Calculated properties

Crystal; Space group; System; Theory; Calculated band gap [eV]
MgMnCo2; P4/mmm; (001) biaxial strain, ε = -2.25%; DFT-PBEsol; 0.0
SrCdSi; I-4m2; lattice fixed to that of SrAgSi; r²SCAN+D3(BJ); 0.0
TiCrC2; R3m; lattice fixed to that of TiMoC2; DFT-HSE06; 0.0
SrPbCu2As2; P-3m1; -; DFT-r2SCAN; 0.0